Compound; Space group; Case; Functional; Remark; Result
ordered Rb0.8K0.2H; #166; constrained to the Cs4KH5 lattice; HSE06; -; computed Eg^dir 3.949 eV
ZnTiN2; #122; +3.38% [001]/[100] shear strain; r2SCAN; without LO-TO splitting; maximum zone-center phonon frequency (no LO-TO splitting) 772 cm⁻¹
CuMg2AlS4; #121; -; r2SCAN; -; static dielectric constant κ 7
AlB3As2P2; #42; -; PBEsol; -; effective mass of electrons 0.34 m₀
AgGa3As2Se2; #115; -; BLYP; without LO-TO splitting; maximum zone-center phonon frequency (no LO-TO splitting) 245 cm⁻¹
Na3InI2Cl4; P-1; -; DD-r2SCANH; -; computed Eg^dir 4.704 eV
CrGe2; #139; -; HSE06; without LO-TO splitting; maximum zone-center phonon frequency (no LO-TO splitting) 305 cm⁻¹
BaIn2TeSe3; #5; under biaxial strain of -3% in the (100) plane, other dimensions fixed; PBEsol; without LO-TO splitting; maximum zone-center phonon frequency (no LO-TO splitting) 231 cm⁻¹